First-principles data

[RPBE] Mg3BeGa5 [P321], slab: large (remark: −2.12 eV on another face): adsorption energy of atomic chlorine at the GGA-RPBE level = -1.80 eV
[DFT (r2SCAN)] Na14Tl(101) slab [P4_2/mnm]: surface energy σ = 0.24 J/m²
[DFT (r2SCAN)] Zr3Ta2Si3C [P6_3/mcm]: rigidity modulus = 132 GPa, Young's modulus = 321 GPa
[DFT (r2SCAN)] Ta4CN3H3 [P-6m2]: net magnetization = 0.00 μB per atom